We ran r²SCAN on AlVO3 in No. 2 and found that its average spin moment m_s per V site including the moments it induces is 1.9 Bohr magnetons.